DFT results

| Crystal | Case | Functional | Remark | Result |
|---|---|---|---|---|
| amorphous SiO2 with 4.1 OH/nm² | band of the antisymmetric Si-O stretch of O bonded to C and Si (mixed with the skeletal bend at Si bonded to C and three O; one mode per cell) at the reacting site after the step O-H* + SiPh(OMe)3 → O-SiPh(OMe)2* + MeOH, 1.5 nm² supercell | rev-vdW-DF2 | such values missed their lab check in r2SCAN+rVV10; one small patch, and a learned potential made the glass; the product may have lower forms | harmonic wavenumber 810 cm-1 |
| Si(001)-2×1 surface without adsorbates | band of the Ge-P stretch of PH2 bonded to Ge (one mode per cell) at the reacting site after the step PH3(g) → PH2* + H* (at the two atoms of one dimer (bare Ge and bare Ge)), 2.4 nm² supercell | r2SCAN+rVV10 | the product may have lower forms | harmonic wavenumber 345 cm-1; harmonic wavenumber with D in place of H 336 cm-1 |